First-principles data

| Formula | Space group | Case | Method | Result |
|---|---|---|---|---|
| trigonal Ge2Sb2Te5 | - | point defect V_Ge^{0}, Ge-rich regime | r2SCAN+rVV10 | unrelaxed E_form 0.87 eV |
| CrGeTe3 | R-3 | neutral Ge vacancy, Ge-rich | r2SCAN+rVV10 | unrelaxed E_form 2.49 eV; Δμ_tot -2 μ_B |